1. LaGdPdTe3 (Cmcm): DFT (r2SCAN) density 7.52 g/cm³, energy above competing phases -10 meV/atom, cohesive energy 4.65 eV/atom
2. Pd3Pb2Te2 (Pmmn): r2SCAN+rVV10 density 9.93 g/cm³, energy above competing phases 7 meV/atom, cohesive energy 3.91 eV/atom, states at Fermi level 0.23 per eV per atom; vs expt.: density 10.18 g/cm³ (pašavaite, calculated from X-ray cell)
3. BaAg2GeS4 (I-42m): DFT (r2SCAN) density 4.85 g/cm³, energy above competing phases -33 meV/atom, cohesive energy 3.87 eV/atom; vs expt.: density 4.898 g/cm³ (tetragonal, calculated from X-ray cell)
4. fluorite CdF2 (Fm-3m): DFT (r2SCAN) density 6.39 g/cm³, energy above competing phases -675 meV/atom, cohesive energy 3.44 eV/atom; vs expt.: density 6.34 g/cm³ (fluorite, single crystal, 297.65 K), cohesive energy 3.32 eV per atom (heats of formation)
5. LiCaBi (F-43m): r2SCAN+rVV10 density 4.57 g/cm³, energy above competing phases 124 meV/atom, cohesive energy 2.97 eV/atom
6. orthorhombic Ca2Si (Pnma): DFT (r2SCAN) density 2.18 g/cm³, energy above competing phases -43 meV/atom, cohesive energy 3.49 eV/atom; vs expt.: density 2.12 g/cm³ (X-ray)
7. BiHfTaS6 (R3): r2SCAN+rVV10 density 6.07 g/cm³, energy above competing phases 28 meV/atom, cohesive energy 5.12 eV/atom
8. CsAgC4Cl2 (Pm): r2SCAN+rVV10 density 3.97 g/cm³, energy above competing phases 47 meV/atom, cohesive energy 5.39 eV/atom
9. ZnFeGe2O6 (C2/c): r2SCAN+U density 5.31 g/cm³, energy above competing phases 26 meV/atom
10. KBa4Nb3O12 (Im-3m), no spin: DFT (r2SCAN) density 5.84 g/cm³, cohesive energy 6.10 eV/atom
11. Cs2EuMg2Te4 (Ibam): DFT (PBE) density 4.10 g/cm³, energy above competing phases 5 meV/atom, cohesive energy 2.91 eV/atom
12. CaBrCl (Cmmm): DFT (PBE) density 2.71 g/cm³, cohesive energy 3.82 eV/atom
13. YCrRuB6 (Imm2), spin-restricted: DFT (r2SCAN) density 5.96 g/cm³, cohesive energy 6.16 eV/atom, states at Fermi level 0.44 per eV per atom
14. half-Heusler LiInSn (F-43m): DFT (r2SCAN) density 5.26 g/cm³, energy above competing phases -43 meV/atom, cohesive energy 2.71 eV/atom
15. ordered MnCr2Te3.5S0.5 (R3m): DFT (r2SCAN) density 5.66 g/cm³, cohesive energy 3.37 eV/atom, states at Fermi level 0.049 per eV per atom
16. GaPaCl6 (R3): DFT (r2SCAN) density 3.11 g/cm³, cohesive energy 3.93 eV/atom
17. CmB3C3 (Pm-3n): DFT (r2SCAN) density 9.15 g/cm³, energy above competing phases 318 meV/atom, cohesive energy 6.51 eV/atom
18. CaFe2S4 (Pmna): DFT (r2SCAN) density 2.82 g/cm³, cohesive energy 4.36 eV/atom
19. Cs3VSe4 (I-43m): DFT (r2SCAN) density 3.98 g/cm³, cohesive energy 3.36 eV/atom
20. LiMgAlF6 (P312): DFT (r2SCAN) density 3.26 g/cm³, energy above competing phases 10 meV/atom, cohesive energy 5.07 eV/atom
21. Ti3Fe9Si4 (P4/mmm): DFT (r2SCAN) density 7.10 g/cm³, energy above competing phases 36 meV/atom, cohesive energy 5.08 eV/atom, states at Fermi level 0.33 per eV per atom
22. Mg6Ni7Be16 (Fm-3m): DFT (r2SCAN) density 3.73 g/cm³, cohesive energy 3.78 eV/atom, states at Fermi level 0.425 per eV per atom
23. LaPdAs (P63/mmc): DFT (r2SCAN) density 7.90 g/cm³, energy above competing phases -51 meV/atom, cohesive energy 5.03 eV/atom, states at Fermi level 0.12 per eV per atom
24. Li2MgSiS4 (Pmn21): DFT (PBE) density 1.97 g/cm³, energy above competing phases -19 meV/atom, cohesive energy 3.87 eV/atom